We ran DFT (r2SCAN) on Al1 Cu2 Se4 Sr1 (space group I-42m, tetragonal) and found that its states at the Fermi level per eV per atom of its element (Sr 4d) is 0.083, its states at the Fermi level per eV per atom of its element (Cu 3d) is 0.66, its states at the Fermi level per eV per atom of its element (Al 3p) is 0.057 and its states at the Fermi level per eV per atom of its element (Se 4p) is 0.49.
When Hf2Al6Ge (space group C2/m) is calculated with DFT (r2SCAN), the states at the Fermi level per eV per atom of its element (Hf 5d) is 0.73, the states at the Fermi level per eV per atom of its element (Al 3p) is 0.25, the states at the Fermi level per eV per atom of its element (Ge 4s) is 0.014 and the states at the Fermi level per eV per atom of its element (Ge 4p) is 0.15.
When Au1 Pb1 Pr1 (space group P6_3/mmc, hexagonal) is calculated with DFT (r2SCAN), the states at the Fermi level per eV per atom of its element (Pr 5d) is 0.61, the states at the Fermi level per eV per atom of its element (Au 5d) is 0.071, the states at the Fermi level per eV per atom of its element (Pb 6s) is 0.016 and the states at the Fermi level per eV per atom of its element (Pb 6p) is 0.14.
When B2 Eu3 Ni13 (space group P6/mmm, hexagonal) is calculated with DFT (r2SCAN), the states at the Fermi level per eV per atom of its element (Eu 5d) is 0.22, the states at the Fermi level per eV per atom of its element (Eu 4f) is 2.71, the states at the Fermi level per eV per atom of its element (Ni 3d) is 0.71 and the states at the Fermi level per eV per atom of its element (B 2p) is 0.21.
When Ge1 Pt5 Sb1 (space group P4/mmm, tetragonal) is calculated with DFT (r2SCAN), the states at the Fermi level per eV per atom of its element (Pt 5d) is 0.47, the states at the Fermi level per eV per atom of its element (Ge 4s) is 0.19, the states at the Fermi level per eV per atom of its element (Ge 4p) is 0.47, the states at the Fermi level per eV per atom of its element (Sb 5s) is 0.16 and the states at the Fermi level per eV per atom of its element (Sb 5p) is 0.13.
We ran DFT (r2SCAN) on TaW2 (space group I4/mmm) and found that its states at the Fermi level per eV per atom of its element (Ta 5d) is 0.33 and its states at the Fermi level per eV per atom of its element (W 5d) is 0.26.
We ran DFT (r2SCAN) on Y2RuSn (space group P4/mmm) and found that its states at the Fermi level per eV per atom of its element (Y 4d) is 0.26, its states at the Fermi level per eV per atom of its element (Ru 4d) is 0.35, its states at the Fermi level per eV per atom of its element (Sn 5s) is 0.086 and its states at the Fermi level per eV per atom of its element (Sn 5p) is 0.43.
When Ga3 Y2 (space group Cmcm, orthorhombic) is calculated with DFT (r2SCAN), the states at the Fermi level per eV per atom of its element (Y 4d) is 0.72, the states at the Fermi level per eV per atom of its element (Ga 4s) is 0.012 and the states at the Fermi level per eV per atom of its element (Ga 4p) is 0.18.
We ran r²SCAN+rVV10 on Ba4As2P (space group I-42d) and found that its states at the Fermi level per eV per atom of its element (Ba 5d) is 0.31, its states at the Fermi level per eV per atom of its element (As 4s) is 0.008, its states at the Fermi level per eV per atom of its element (As 4p) is 2.02 and its states at the Fermi level per eV per atom of its element (P 3p) is 1.80.
When Co1 Pt2 Ti1 (space group P4/mmm, tetragonal) is calculated with DFT (r2SCAN), the states at the Fermi level per eV per atom of its element (Ti 3d) is 0.33, the states at the Fermi level per eV per atom of its element (Co 3d) is 0.30 and the states at the Fermi level per eV per atom of its element (Pt 5d) is 0.12.
We ran DFT (r2SCAN) on Ga2 Sn1 Zn1 (space group Cmcm, orthorhombic) and found that its states at the Fermi level per eV per atom of its element (Zn 3d) is 0.010, its states at the Fermi level per eV per atom of its element (Ga 4s) is 0.082, its states at the Fermi level per eV per atom of its element (Ga 4p) is 0.27, its states at the Fermi level per eV per atom of its element (Sn 5s) is 0.079 and its states at the Fermi level per eV per atom of its element (Sn 5p) is 0.31.
When Cu4 Ni1 Zn3 (space group C2/m, monoclinic) is calculated with DFT (r2SCAN), the states at the Fermi level per eV per atom of its element (Ni 3d) is 0.65, the states at the Fermi level per eV per atom of its element (Cu 3d) is 0.084 and the states at the Fermi level per eV per atom of its element (Zn 3d) is 0.008.
We ran DFT (r2SCAN) on LaMgPd2P2 (space group P-3m1) and found that its states at the Fermi level per eV per atom of its element (La 5d) is 0.25, its states at the Fermi level per eV per atom of its element (La 4f) is 0.083, its states at the Fermi level per eV per atom of its element (Pd 4d) is 0.31 and its states at the Fermi level per eV per atom of its element (P 3p) is 0.47.
When Cu3 Ni4 Zn2 (space group C2/m, monoclinic) is calculated with DFT (r2SCAN), the states at the Fermi level per eV per atom of its element (Ni 3d) is 0.72, the states at the Fermi level per eV per atom of its element (Cu 3d) is 0.11 and the states at the Fermi level per eV per atom of its element (Zn 3d) is 0.011.
We ran r²SCAN+rVV10 on Ba2 Ge1 Sb1 Te5 (space group Cmc2_1, orthorhombic) and found that its states at the Fermi level per eV per atom of its element (Te 5p) is 0.081.
We ran DFT (r2SCAN) on Hf2Ti3As2 (space group C2/m) and found that its states at the Fermi level per eV per atom of its element (Hf 5d) is 0.55, its states at the Fermi level per eV per atom of its element (Ti 3d) is 0.99, its states at the Fermi level per eV per atom of its element (As 4s) is 0.008 and its states at the Fermi level per eV per atom of its element (As 4p) is 0.062.